Simulation summary

Formula & Method & Remark & Result \\
\hline
CdAs$_2$ (100) with a Sm (0001) overlayer & r2SCAN+rVV10 with HSE06 band edges & this method failed a lab check: a barrier's change between two metals on one substrate; 4f levels left out & n-type Schottky barrier height -0.14 eV; p-type Schottky barrier height 1.05 eV \\
InAs/Cd$_x$Mg$_{1-x}$Se (x = 0.25) interface, coherently strained to (110)-oriented GaSb & HSE06 + spin-orbit coupling & this method failed a lab check: barrier for electrons & E$_c$(Cd$_{0.25}$Mg$_{0.75}$Se) - E$_c$(InAs) 0.916 eV \\
ZrO$_2$/crystalline Mo$_3$HfN$_4$ interface, with 4.5 interfacial O atoms per nm² & r2SCAN with HSE06 band edges & a learned potential made the glass; doubtful & p-type Schottky barrier height 3.094 eV \\
amorphous SiO2/largely crystalline HfO2 with an oxide layer of 50% Nb and 50% Tl & r2SCAN with HSE06's opening & a learned potential made the glass & calculated VBM-to-CBM gap of the slab 3.909 eV \\
ZrO$_2$/crystalline WYN$_2$ interface, with 4.5 interfacial O atoms per nm² & r²SCAN & a learned potential made the glass & vacuum work function of the electrode cleaved from the insulator 4.201 eV \\
Au (111) on SnWO$_4$ (010) & r2SCAN+rVV10 & this method failed a lab check: work of separation & interfacial work of separation 0.72 J/m² \\
HfSi on a Si (100) substrate, with segregated Sc & r2SCAN with HSE06 band edges & this method failed its lab check & n-type Schottky barrier height 0.36 eV; p-type Schottky barrier height 0.76 eV \\
Si/Be$_{0.7}$In$_{0.3}$O$_{1.15}$ interface & dielectric-dependent PBE0 & a learned potential made the glass; this method failed its lab check & calculated E$_g$ of the dielectric 4.796 eV \\
In (101)/β-NaFeO2-type MgSiN$_2$ (100) & r2SCAN+rVV10 & - & interface spacing 2.37 Å \\
ScNi$_2$ (100) on 4H SiC (10$\bar{1}$0) & r2SCAN+rVV10 & - & shortest interfacial contact distance 2.03 Å; interface dipole barrier -1.53 eV \\
Te (10$\bar{1}$0)/hexagonal MoTe$_2$ (0001) heterostructure & r2SCAN+rVV10 with HSE06 band edges & - & E$_v$(Te) - E$_v$(MoTe$_2$) 0.47 eV; E$_c$(Te) - E$_c$(MoTe$_2$) -0.33 eV \\
Ca$_4$P$_2$O (001) on Na$_3$Sb (0001) & r2SCAN+rVV10 & - & interfacial work of separation 0.75 J/m²; shortest interfacial contact distance 2.73 Å; interface dipole barrier 0.66 eV \\
P41212 Ti5Si4(001) on P41212 TeO2(101) & r2SCAN+rVV10 with HSE06 band edges & this method failed a lab check: a barrier's change between two metals on one substrate & n-type Schottky barrier height 1.53 eV; p-type Schottky barrier height 2.59 eV \\
crystalline Mo3NbN4 on amorphous HfO2 with 7 O/nm² between them & r²SCAN & a learned potential made the glass & vacuum work function of the electrode cleaved from the insulator 6.249 eV \\
Ta(110) on ThO2(110) (fluorite structure) & r2SCAN+rVV10 with HSE06 band edges & - & n-type Schottky barrier height 1.96 eV \\
Al$_2$O$_3$/largely disordered HfPt interface, with 4.5 interfacial O atoms per nm² & r2SCAN with HSE06 band edges & a learned potential made the glass; doubtful & p-type Schottky barrier height 4.315 eV \\